First-principles data

initially clean TiN(100) after adsorption of 2.8 O atoms per nm², removal of one surface atom as NO(g), lateral cell area of 0.71 nm² / r²SCAN+rVV10 (remark: not checked against measurements; a rebuilt layer, which a real surface needn't reach; an upper bound) / energy cost of removal at the easiest site found, with any ligands abstracted from the surface: 7.28 eV
(10-12) twin grain boundary in WC-structure MoP / r2SCAN (remark: not checked against measurements) / separation energy: 3.71 J/m2
Mo (110), bare, MoO2Cl2 adsorbed on a full inhibitor layer of pyrrole (bound by pyrrole → C4H4N* + ½ H2; 4.6 per nm²), lateral cell area: 1.54 nm² / transition-state theory on rev-vdW-DF2//r²SCAN+rVV10 (remark: not checked against measurements; the adsorbed precursor is ionized, so this holds only at about one per cell; with estimated vibrations) / Arrhenius activation energy Ea,des for desorption of the intact molecule, T = 400 °C: 0.54 eV / base-10 logarithm of the rate constant for desorption of the intact molecule in s⁻¹ at 250 °C: 11.2 / base-10 logarithm of the rate constant for desorption of the intact molecule in s⁻¹ at 400 °C: 12.4 / base-10 logarithm of the rate constant for desorption of the intact molecule in s⁻¹ at 550 °C: 13.1
Fd-3m Si_(1−x)N_x with x = 0.781% (3.9×10²⁰ substitutional N atoms per cm³), periodic dopant array, charge state q = 0, cell fixed to the undoped r2SCAN lattice, local symmetry 3m / r2SCAN (remark: not checked against measurements; another form is close in energy, and other methods may prefer it) / computed bandgap shift caused solely by the dopants' lattice strain: -0.012 eV
amorphous phase of InGaZnO4 (270 K/ps quench), O atom (bonded to 2 In and 1 Zn; to 2 In and 2 Zn without the defect; 2.93 Å from the defect) at an O vacancy holding one H (charge -1; as H on metal; the missing O was bonded to 2 In and 1 Zn; nearest metals In at 1.9 Å, In at 2.0 Å, In at 2.6 Å, Ga at 3.2 Å and Ga at 3.3 Å) / r2SCAN (remark: not checked against measurements; a learned potential made the glass; metals trap two of the electrons, and in HSE06 such forms are almost never as stable as charge +1; includes a lasting rearrangement of the glass; without the cell's charged background, about 0.2 eV higher per unit of positive charge; with the core hole its sign may differ) / initial-state oxygen 1s core-electron binding energy minus its mean value in the film without defects: -0.50 eV / ΔEB(O 1s, initial state) with respect to the same site in the defect-free cell: 0.03 eV
an extra Ir atom in amorphous W36Si14N50, relaxed from the largest voids, mean over sites / PBEsol on r²SCAN geometries (remark: not checked against measurements; a learned potential made the glass; the glass settled further at some sites) / solution energy relative to bulk Ir: 0.47 eV
gas-phase electron-impact dissociative ionization CoH2F + e⁻ → H⁺ + CoHF + 2e⁻ / B2GP-PLYP-D3(BJ)//ωB97X-D3(BJ) (remark: not checked against measurements; a ground state's spin is unsure; a species has a lower, rearranged form) / minimum energy thermochemically required for the reaction at 0 K: 14.28 eV
the gas-phase ion-pair formation e⁻ + SiFBrI → SiFBr⁺ + I⁻ + e⁻ / r²SCAN-D4//ωB97X-D3(BJ) (remark: not checked against measurements) / minimum energy thermochemically required for the reaction at 0 K: 8.23 eV
wurtzite AlN with La on 8.33% of the cation sites, (0001) film at -2% biaxial strain, one quasi-random Al44La4N48 cell / PBEsol (remark: the same calculation in r2SCAN+rVV10 missed its lab check) / electronic dielectric constant in the basal plane: 5.08 / electronic dielectric constant along [0001]: 5.31
Ni single atom + V_Se(top) + V_Se(bottom), nearest pair, in free-standing 1T-PtSe2 monolayer, transition-state structure for through-plane migration across the sheet / r²SCAN+rVV10 / deformation energy, E_def, of the 2D sheet: 0.25 eV
polar orthorhombic (Pca21) Hf0.5Zr0.5O2 with Mo on 12.5% of the cation sites and compensating vacancies on 6.25% of the cation sites, stress-free, one quasi-random Zr14Hf12Mo4O64 cell, single domain, axis 1 the long one and 3 along the polarization as counted from fluorite / r2SCAN (remark: not checked against measurements; the polar phase is strongly distorted) / elastic modulus C44: 49 GPa / elastic modulus C55: 25 GPa / elastic modulus C66: 68 GPa
the reaction SiH2SiH2* → 2 SiH2* on Si-terminated NbSi2(10-12) / harmonic transition-state theory on RPBE//rev-vdW-DF2 / common logarithm of the rate constant of the back reaction in s⁻¹ per site, at 300 °C and unit coverages: 8.1
Y5Pt3 [P63/mcm], r2SCAN-optimized geometry / r²SCAN + Boltzmann transport with a constant mean free path (remark: not checked against measurements) / Δρ⊥/ρ0 (orbital, averaged over three axes, Bλ = 100 T·nm): 2.7 % / Δρ⊥/ρ0 (orbital, averaged over three axes, Bλ = 1000 T·nm): 57 % / longitudinal orbital magnetoresistance Δρ/ρ at Bℓ = 100 T nm, averaged over three axes: 1.3 % / longitudinal orbital magnetoresistance Δρ/ρ at Bℓ = 1000 T nm, averaged over three axes: 24 %
initially bare Cu(100), after adsorbing 3.9 Br per nm², removal of one surface atom as CuBr2(g), 1.01 nm² cell / rev-vdW-DF2//r²SCAN+rVV10 (remark: not checked against measurements; an upper bound) / energy cost of removal at the easiest site found, with any ligands abstracted from the surface: 4.64 eV
orthorhombic HfO2(100) film on an amorphous SiO2 substrate, model's 45 Hf atoms bonded to seven O in the orthorhombic HfO2 in a stack / PBEsol on HSE06 geometries (remark: atoms' shifts narrowly missed their lab check; one small model of the interface; the frozen core made Hf's shifts 21% too large in test molecules) / mean initial-state Hf 4f binding-energy shift (relative to the mean line inside the orthorhombic HfO2): -0.05 eV / lowest initial-state Hf 4f binding-energy shift (relative to the mean line inside the orthorhombic HfO2): -0.68 eV / highest initial-state Hf 4f binding-energy shift (relative to the mean line inside the orthorhombic HfO2): 0.22 eV
Rh-on-Rh(111) thermal ALD (pulse order: Rh(Me-amd)(CO)2, NH3, H2), doses: 10 Pa for 2 s then 100 Pa for 10 s then 100 Pa for 10 s, with 5 s purges, Me-amd: N,N'-dimethylacetamidinate / a mean-field microkinetic model on optB88-vdW//rev-vdW-DF2 (worse than guessing on published processes) (remark: this model missed its lab check; the model has no sink for the precursor's carbon, so any that stays limits growth; unlimited, CVD-like growth from an endless supply of gas, with solid C favoured) / net number of Rh atoms deposited per unit area per cycle at 300 °C: 5.6 atoms/nm² / net number of Rh atoms deposited per unit area per cycle at 400 °C: 36 atoms/nm²
bilayer MoSSe with the S–S interface (Se–Mo–S/S–Mo–Se) and AbA BcB stacking, stacking notation starts at the bottom, capitals mark anions / HSE06-D3(BJ) on r²SCAN+rVV10 geometries (remark: not checked against measurements) / ΔV (top vacuum − bottom vacuum): -60.6 mV
gas-phase dissociation PhNHMe⁺ → C6H6N (SMILES [NH]c1ccccc1) + CH3⁺, parent molecule: N-methylaniline / ωB97M-V//ωB97X-D3(BJ) (remark: not checked against measurements) / dissociation energy at 0 K: 5.54 eV
gaseous [Ga(vinyl)3]2 / PBE0-D3(BJ) / dipole moment: 0.17 D / ε_HOMO: -7.46 eV / computed ε_LUMO − ε_HOMO: 6.20 eV / zero-point vibrational energy (ZPVE): 665.2 kJ/mol / standard molar entropy at 298 K: 627 J/(mol K) / strongest infrared absorption peak, harmonic wavenumber: 997 cm⁻¹
F atom transfer from adsorbed SiF3 to the Si-terminated CoSi2(111) surface, leaving SiF2* / harmonic transition-state theory on rev-vdW-DF2 (remark: this method missed its lab check on barriers) / base-10 logarithm of the forward reaction rate constant in s⁻¹ at 200 °C: 5.5 / base-10 logarithm of the forward reaction rate constant in s⁻¹ at 300 °C: 6.7 / base-10 logarithm of the forward reaction rate constant in s⁻¹ at 400 °C: 7.6 / common logarithm of the rate constant of the back reaction in s⁻¹ per site, at 300 °C and unit coverages: 11.2
clean (010) face of orthorhombic NiSi (Pnma, shortest axis b), Zn atom (in C2H5Zn; bonded to C, and to 2 Si and 2 Ni of the surface) of reacted ZnEt2 (split into C2H5Zn (on Ni and Si) and C2H5 (on Si)), surface concentration Γ = 0.44 nm⁻² / r²SCAN on r²SCAN+rVV10 geometries (remark: the thin slab distorts; the surface is metastable, as it has a lower form; other products may be lower) / initial-state Bader charge of Zn (no core hole): 0.45 e / Zn Bader charge (core-hole state, incl. hole charge): 0.73 e / gain in QTAIM electron population of the adsorbate due to the core hole (exaggerates the charge transfer): 0.75
substitutional hydrogen on an oxygen site, H_O, in amorphous indium tin zinc oxide (In:Sn:Zn = 3:1:2), averaged across sites, EF at the CBM, relative to half the O2 and half the H2 energies / HISS (remark: a learned potential made the glass; not checked against measurements) / formation energy in charge state +1: 3.22 eV
gas-phase dissociative electron attachment e⁻ + guan → (CH3)2CHNCNCH(CH3)2 + NMe2⁻, parent molecule: the neutral radical of the N,N'-diisopropyl-2-dimethylamidoguanidinato ligand / ωB97M-V//ωB97X-D3(BJ) (remark: not checked against measurements) / minimum energy thermochemically required for the reaction at 0 K: 0.31 eV
clean (110)-oriented NiAl surface, C atom (in CO; bonded to O, and to Ni of the surface) of reacted CO2 (split into O (on Al and Ni) and CO (on Ni)), surface concentration Γ = 1.08 nm⁻² / r²SCAN ΔSCF on r²SCAN+rVV10 geometries (remark: its lab check passed, but had no case like this; other products may be lower) / C 1s core-level binding energy relative to EF (calibrated against one experimental peak): 286.17 eV
bare hexagonal La2O3(0001), C atom (in CH3O; bonded to 3 H and O, and to La of the surface) of reacted MeOH (split into CH3O (on La) and H (on La and O)), coverage 0.83 per nm² / r²SCAN ΔSCF on r²SCAN+rVV10 geometries (remark: not checked against measurements; other products may be lower; a little less sure, as it converged slowly) / C 1s CLS (reference: C bonded to 3 H and O in gas-phase MeOH): -1.72 eV / final-state (screening) part of the C 1s shift (relative to C bonded to 3 H and O in gaseous MeOH): -1.75 eV
the gas-phase dissociation Ru(cod)(CO)2 → Ru(cod)(CO) + CO, cod: 1,5-cyclooctadiene / r²SCAN-D4//ωB97X-D3(BJ) (remark: not checked against measurements) / bond cleavage energy at 0 K: 2.03 eV
gaseous GaMe(OH), name: hydroxo(methyl)gallium / B2GP-PLYP-D3(BJ)//ωB97X-D3(BJ) (remark: not checked against measurements) / first vertical ionization energy: 7.70 eV / ionization energy (adiabatic): 6.68 eV / electron affinity (vertical): 0.95 eV / adiabatic electron affinity (EA_a): 1.30 eV / anion VDE: 1.54 eV
amorphous SiBCN with 8% H (modelled as Si28B24N54C8H10), reaction B-C + H2 → B-H + H-C of one molecule with one B-C bond, at one 1.61 Å bond picked as typical, with the attacked B bonded to 2 N and 1 C, and the leaving C to 1 B and 3 Si at angles of 102°, 110° and 132° to the bond / PBE0-D3(BJ) on r²SCAN+rVV10 geometries (remark: the same calculation in r2SCAN+rVV10 missed its lab check on reaction energies; the glass is a bond-switching model; this glass's gap and easiest reactions may be those of defects) / reaction energy relative to the gas-phase molecule and the pristine glass (negative = exothermic): 0.16 eV
platinum silicide [Pnma], freestanding 0.62-nm-diameter nanowire oriented along the [001] direction, 12 atoms per unit cell, composition Pt6Si6 / PBEsol on rescaled r²SCAN geometries (remark: partly reconstructed from the ideal cut) / electronic DOS per atom at the Fermi energy (smearing applied, Fermi energy in the bandgap): 0.220 states/(eV atom)
amorphous SiO2 with a surface OH density of 4.1 nm⁻², surface O atom (bonded to Si, and to Mo of the adsorbate; accepting an H bond from O; 0.6 Å below the adsorbate-free surface's top heavy atom) beside the adsorbed product of the step O-H* + O-Mo(NtBu)2(NMe2)* → (O)2Mo(NtBu)2* + HNMe2 (earlier: Mo(NtBu)2(NMe2)2 binds at O-H and loses NMe2 as HNMe2), surface concentration Γ = 0.69 nm⁻² / r²SCAN on r²SCAN+rVV10 geometries (remark: one small patch, and a learned potential made the glass; the surface is metastable, as it has a lower form; the product may have lower forms) / initial-state Bader charge of O (no core hole): -1.44 e / O Bader charge (core-hole state, incl. hole charge): -0.85 e
diamond cubic silicon, N–O defect pair (N_Si–O_i), charge -1, C1 symmetry, local vibrational mode: the 2nd highest of 4 / r2SCAN / ν_harm(¹⁵N) − ν_harm(¹⁴N) for isotopic substitution of the defect N: -20.1 cm⁻¹
iridium [Fm-3m], unsupported 1.73-nm-thick nanosheet with (100) faces, made, 9 ML thick / PBEsol on rescaled r²SCAN geometries / Fermi-level DOS per atom: 0.898 states/(eV atom)